Computed values

Within r2SCAN meta-GGA, a Ga atom (neighbours O at 1.82, 1.84, 1.88 and 1.88 Å; nearest metal In at 3.26 Å; 2.66 Å from the defect) at interstitial H (charge +1; as a hydroxyl; nearest metals Ga at 2.3 Å, Zn at 2.5 Å, Ga at 2.7 Å, In at 2.7 Å and Ga at 3.0 Å) in amorphous In-Ga-Zn oxide (In:Ga:Zn = 3:2:1) (remark: not checked against measurements; a learned potential made the glass; without the cell's charged background, about 0.2 eV higher per unit of positive charge; with the core hole its sign may differ) is found to have a Ga 1s binding energy shift in the initial-state approximation, relative to the Ga mean in the pristine film of 0.11 eV and a Ga 1s BE shift (initial state only, same atom, defective minus pristine) of 0.26 eV.

Within r2SCAN meta-GGA, a Ga atom (with a share of the trapped electrons; neighbours O at 1.90, 1.97 and 1.97 Å; nearest metal In at 3.06 Å; 1.5 Å from the defect) at an O vacancy (charge 0; the missing O was bonded to 2 In and 1 Ga; nearest metals Ga at 1.5 Å, In at 1.9 Å, In at 2.4 Å, In at 3.2 Å and Ga at 3.3 Å) in amorphous In-Ga mixed oxide with a molar In-to-Ga ratio of 2:1 (remark: not checked against measurements; a learned potential made the glass; with the core hole its sign may differ) is found to have a Ga 1s binding energy shift in the initial-state approximation, relative to the Ga mean in the pristine film of 0.37 eV and a Ga 1s BE shift (initial state only, same atom, defective minus pristine) of 0.27 eV.

Within r2SCAN meta-GGA, a Ga atom (bonded to 4 O; to 5 O without the defect; 2.38 Å from the defect) at an O vacancy (charge +2; the missing O was bonded to 4 Ga; nearest metals Ga at 2.0 Å, Ga at 2.1 Å, Ga at 2.3 Å, Ga at 2.4 Å and Ga at 3.6 Å) in amorphous Ga-Zn mixed oxide with a molar Ga-to-Zn ratio of 5:1 (remark: not checked against measurements; a learned potential made the glass; without the cell's charged background, about 0.2 eV higher per unit of positive charge; with the core hole its sign may differ) is found to have a Ga 1s binding energy shift in the initial-state approximation, relative to the Ga mean in the pristine film of 0.46 eV and a Ga 1s BE shift (initial state only, same atom, defective minus pristine) of 0.27 eV.

A Ga atom (bonded to 4 O; to 5 O without the defect; 3.69 Å from the defect) at interstitial H (charge -1; as H on metal; nearest metals In at 1.9 Å, In at 2.0 Å, Ga at 3.0 Å, Ga at 3.2 Å and In at 3.4 Å) in amorphous In-Ga-Zn oxide (In:Ga:Zn = 2:3:1) was studied in r2SCAN meta-GGA (remark: not checked against measurements; a learned potential made the glass; the structure isn't a minimum in HSE06; usually not the lowest form at this charge; without the cell's charged background, about 0.2 eV higher per unit of positive charge; with the core hole its sign may differ), where its Ga 1s binding energy shift in the initial-state approximation, relative to the Ga mean in the pristine film equals -0.34 eV and its Ga 1s BE shift (initial state only, same atom, defective minus pristine) equals 0.03 eV.